Zn2Ge3O8 in P4332 was studied in evGW0, where its computed band gap Eg equals 5.58 eV.

Within Meep, on r2SCAN+U with the gap of HSE06, V4MgCu3O14 in P1 is found to have a wire-grid polarizer extinction ratio at 248 nm of 14.0 dB and a transmittance of the wire-grid polariser at a wavelength of 248 nm of 62 %.

Within DFT (r2SCAN), LiAl2NbO6 in R3 is found to have a volume per atom of 9.5 Å³/atom.

Within r2SCAN+rVV10, the (100) surface of olivine-type Cd2GeO4 is found to have an ionisation energy of 6.16 eV.

ThCa6O8 in Fm-3m was studied in DFT (r2SCAN), where its G-modulus equals 60 GPa and its Young's modulus equals 149 GPa.

CrTlP2O7 in P2_1/c was studied in r2SCAN+U, where its net spin moment equals 0.00 μB per atom.

Within r2SCAN, with independent particles, Cd2AuAg in Fm-3m is found to have an imaginary refractive index k of the film at 248 nm of 1.63 and a refractive index n of the film at 248 nm of 0.74.

Within r2SCAN+rVV10, GaHgSbTe in R3m is found to have a Λ50 at 300 K (phonon BTE, r2SCAN) of 14.2 nm and a r2SCAN BTE 4ph share of heat-carrying phonon scattering at T = 300 K of 30.3 %.

pyrite-type RhTe2 was studied in r2SCAN+rVV10, for the best-conducting or the mean polarisation (remark: above a zero of ε1 at 1.17 eV that is too damped to count), where its lowest plasmon energy for the most conductive or the average polarisation equals 6.02 eV.

Sn2S3 in P-3m1 was studied in rev-vdW-DF2, where its net spin moment equals 0.00 μB per atom.

Within DFT (r2SCAN), Be2CaTe3 in Cc is found to have a r2SCAN phonon thermal conductivity in the a direction at 300 K from Boltzmann transport theory of 2.36 W/m-K, a κph(300 K) parallel to b from the Peierls–Boltzmann equation at the r²SCAN level of 2.27 W/m-K, a lattice contribution to the c-axis thermal conductivity at 300 K from Boltzmann transport theory at the r2SCAN level of 2.97 W/m-K, a Λ50 at 300 K (phonon BTE, r2SCAN) of 60.7 nm, an average lattice thermal conductivity κL at 300 K without isotope scattering (Boltzmann transport equation, r2SCAN) of 2.57 W/m-K and a r2SCAN BTE 4ph share of heat-carrying phonon scattering at T = 300 K of 5.0 %.

Within DFT (r2SCAN), Sc2AsS in I4_1/amd is found to have a theoretical density of 4.26 g/cm³, an energy relative to competing phases of 0 meV atom⁻¹ and a D(EF) of 0.38 per eV per atom.